1. monoclinic PbSn4Te5 in C2/m: mBJ (remark: doubtful) hole mass (harmonic mean over directions) 0.056 m_e
2. monoclinic C10H8N2 in P2_1/c, under 4.5 GPa: r2SCAN+D3(BJ) hole mass (harmonic mean over directions) 2.150 m_e
3. rhombohedral In4BN4Sb in R3m: optB88-vdW density of states within about 0.2 eV of the Fermi level 0.128 states/eV per atom
4. A7 P in R-3m, +1% uniaxial strain along [1-100]: PBEsol+D3(BJ) density of states within about 0.2 eV of the Fermi level 0.181 states/eV per atom, mean Fermi velocity 6.273 10⁵ m/s
5. tetragonal WCo2Pt in P4/mmm: DFT (LDA) mean Fermi velocity 2.185 10⁵ m/s
6. orthorhombic CaLaPd2Si4 in Amm2: DFT-r2SCAN elastic Debye temperature 359.6 K
7. tetragonal Mn2RuGa in P4/mmm, under 2 GPa: PBEsol+DMFT largest lasting moment of a d shell in the paramagnet 3.195 μB, largest instantaneous moment of a d shell 3.438 μB
8. cubic SiCl4 in I-43m, under 1 GPa: r2SCAN+rVV10 volume 28.3 Å³/atom
9. Sc2Ge2Te7 in C2/m: PET-OMAD-S (machine-learned potential) volume 33.9 Å³/atom
10. trigonal ordered Sn1.5Si1.5C in P3m1: MACE-MPA-0 (machine-learned potential) (remark: without LO-TO splitting) top optical phonon 662 cm-1
11. cubic Ta7Co in Im-3m: PET-OMat-S (machine-learned potential) bulk modulus 190 GPa
12. triclinic C7H9NO2S in P1: rVV10 (remark: doubtful: the cell isn't fully relaxed) hole mass (harmonic mean over directions) 3.309 m_e
13. tetragonal LiAgAlInS4 in I-4, [001]–[100] shear strain: +0.75%: DFT-r2SCAN (remark: doubtful) hole mass (harmonic mean over directions) 1.577 m_e
14. trigonal PbMn2F6 in P-31m, in the unit cell of PbCo2F6: DFT-PBEsol largest spin moment on one atom 4.516 μB
15. rhombohedral CaTcF6 in R-3, biaxially strained by -1% in the (0001) plane: DFT-PBEsol calculated band gap 0.00 eV
16. orthorhombic CaRhIn2 in Cmcm: optPBE-vdW volume 22.9 Å³/atom
17. orthorhombic Sb2O2Se in Immm, under 0.5 GPa: DFT-r2SCAN density of states within about 0.2 eV of the Fermi level 0.048 states/eV per atom
18. rhombohedral ordered PbS0.2Te0.8 in R-3m: DFT-PBEsol mean electron mass 0.12 m_e
19. tetragonal MnN in I4/mmm, biaxially strained by +2% in the (001) plane: DFT-r2SCAN density of states within about 0.4 eV of the Fermi level 0.294 states/eV per atom, largest spin moment on one atom 3.497 μB, orbital moment of the most magnetic element -0.005 μB, energy relative to the unstrained cell 9.567 meV/atom, mean in-plane stress, positive in tension 7.704 GPa; vs measured: unstrained MnN (θ, tetragonally distorted rocksalt, I4/mmm): ordered moment 3.3 μB (for Mn, 298 K, neutron powder diffraction)
20. hexagonal CrGa2 in P6/mmm: DFT (LDA) spin polarisation near the Fermi level 35.42 %
21. cubic Cr6SnP in Pm-3: r2SCAN+rVV10 density of states within about 0.2 eV of the Fermi level 0.745 states/eV per atom
22. cubic Cs2RbCoO6 in Fm-3m: PET-OMat-S (machine-learned potential) shear modulus (Hill average) 8.96 GPa, Young's modulus (Hill average) 23.80 GPa, elastic constant C11 52.34 GPa, elastic constant C12 8.62 GPa, elastic constant C44 4.43 GPa, Poisson's ratio (Hill average) 0.329
23. SrIr2In9 in P6/mmm: DFT-PBEsol energy of formation -0.25 eV/atom
24. rhombohedral B7PAs2Sb4 in R3m: PET-OMAD-S (machine-learned potential) lowest optical phonon at the zone centre (negative if imaginary) 51.74 cm⁻¹
25. orthorhombic Hf4CoNi3Si4 in Pmm2: DFT-HSE06 calculated band gap 0.00 eV
26. rock-salt CaO: DSH calculated band gap 6.92 eV; vs measured: band gap 7.0 eV
27. monoclinic C7H4BrNSe in P2_1: HSE06+D3 mean distance from the Se site to its 2 nearest neighbours 1.802 Å
28. hexagonal ScZrN in P-6m2: RPA@r2SCAN energy of formation -1.30 eV/atom
29. tetragonal YUO4 in P4/mmm, biaxially strained by +2.4% in the (001) plane: DFT-PBEsol strain normal to the (001) plane -1.159 %
30. Ba2AuCuAs2 in P-6m2: r2SCAN+D3(BJ) (remark: doubtful: it includes the strain energy of another functional's geometry) energy of formation -0.96 eV/atom
31. orthorhombic VMoB3 in Amm2, Amm2 ordering, 39% unlike pairs: MACE-MPA-0 (machine-learned potential) energy relative to the C2/m order 14.70 meV/atom
32. URhIn in P-62m: HSE12 calculated band gap 0.00 eV